First-principles data

## rhombohedral SnPbLa<sub>2</sub>O<sub>6</sub> [R-3, rhombohedral], biaxially strained by -1% in the (0001) plane
PBEsol results
strain energy per atom: 2.941 meV per atom
average of the two in-plane principal stresses (tension taken as positive): -2.778 GPa

## vacancy-ordered double perovskite Cs<sub>2</sub>TeCl<sub>6</sub>, -0.5% strain applied along the [110] axis
PET-MAD-S 1.6 (machine-learned potential) results
strain energy per atom: 0.056 meV per atom
uniaxial tensile stress (negative in compression): -0.100 GPa